Compound; Space group; Case; Method; Strain energy per atom [meV atom⁻¹]; Average in-plane stress (σ_xx + σ_yy)/2 (tensile > 0) [GPa]
KLuS2; R-3m; +3% biaxial strain in the (10-10) plane, other dimensions held; PBEsol+D3(BJ); 16.43; 3.544